Simulation summary

crystal & symmetry & case & theory & remark & result \\
\hline
rhombohedral As4 Cd1 Ga4 Se1 & R3m & V(As), Wyckoff position 3a at (0, 0, 0.05), chemical potentials most favourable to the defect & r²SCAN with HSE06 band edges & further charges may be stable & formation energy (charge +3, Fermi level at VBM) 1.36 eV; formation energy (charge +2, Fermi level at VBM) 1.74 eV; formation energy (charge +1, Fermi level at VBM) 1.49 eV; formation energy (charge 0, Fermi level at VBM) 2.08 eV; formation energy (charge -1, Fermi level at VBM) 2.83 eV; formation energy (charge -2, Fermi level at VBM) 4.19 eV \\
tetragonal Ba1 Mg2 Sb2(001) surface & I4/mmm & a half layer of Ba termination above Sb, from the bulk band edges & r²SCAN+rVV10 & - & ionisation energy 2.14 eV \\